Computed values

P<sub>2</sub>Te<sub>5</sub> (space group #12), in the As<sub>2</sub>Te<sub>5</sub> lattice by LDA → lowest zone-centre optic mode frequency (negative when imaginary) 39.21 cm-1
ordered Mo<sub>0.75</sub>W<sub>0.25</sub>Se<sub>3</sub> (space group #2) by PBEsol → mean atomic volume 21.9 A^3/atom